Simulation summary

GFN1-xTB (tight binding) gives ordered Ga0.5In0.5P0.75As0.25 (space group I-4m2, No. 119) an energy relative to the Cmm2 order of 11.34 meV/atom. SCAN gives InGa3P2Sb2 (space group I-4m2) (remark: doubtful: it includes the strain energy of another functional's geometry) an energy relative to the Cmm2 order of 11.93 meV/atom.